{"compound": "MgAu2SiSe4", "space_group": "I-42m, #121", "method": "r²SCAN", "ΔH_f [eV/atom]": -0.4}